{"formula": "BSG oxide with a 4:15 B-to-Si atomic ratio (simulation cell Si30B8O72)", "case": "reaction B-O + H2 → B-H + H-O of one molecule with one B-O bond, in the pre-reaction complex at a representative 1.36 Å B–O bond, attacked B coordinated by 3 O, leaving O by 1 B and 1 Si at 149° to the bond", "xc": "r2SCAN+rVV10", "remark": "the glass is a bond-switching model", "net Bader charge of the boron atom under attack [e]": 2.44, "Bader charge of the leaving oxygen [e]": -1.64, "Bader charge of the molecule's attacking hydrogen [e]": -0.01, "Bader charge on the transferred H atom [e]": 0.01}